## vitreous Ta3N5, reaction Ta-N + NH3 → Ta-NH2 + H-N of one molecule with one Ta-N bond, at one 2.2 Å bond picked for a low transition state and for a low product, with the attacked Ta bonded to 6 N, and the leaving N to 3 Ta at angles of 94° and 172° to the bond, with the molecule beside it, before it reacts
r2SCAN+rVV10 results
remark: a learned potential made the glass; other bonds change too
partial charge of the attacked tantalum from Bader analysis: 2.59 e
Bader charge on the leaving N atom: -1.49 e
Bader charge of the molecule-derived N: -1.38 e
net Bader charge on the transferring H: 0.48 e